DFT results

Task: estimate the DFT-r2SCAN result for a neutral fluorine vacancy (V_F) in monoclinic Cu2PO4F in No. 15 (F-rich).
Answer: formation energy before relaxation 3.49 eV

Task: estimate the DFT-r2SCAN result for a neutral strontium vacancy (V_Sr) in cubic PtSrGe in No. 198 (Sr-rich).
Answer: formation energy before relaxation 3.57 eV and Δμ_tot 0.0 μ_B

Q: What does r²SCAN+rVV10 give for a neutral barium vacancy (V_Ba) in orthorhombic Ba5Sb4 in No. 64 (4a site (0, 0, 0), Ba-rich conditions)?
A: The formation energy before relaxation is 3.73 eV.

Task: estimate the DFT-r2SCAN result for a neutral oxygen vacancy (V_O) in tetragonal SnSr2O4 in No. 138 (4a site (0.75, 0.25, 0), O-rich conditions).
Answer: formation energy before relaxation 5.13 eV and Δμ_tot 0.0 μ_B